Simulation summary

formula; space group; method; D(E) averaged from about 0.4 eV below to about 0.4 eV above E_F [states/eV per atom]
orthorhombic In₃AuCu₂Pd₃Hf₃; Imm2; LDA; 0.416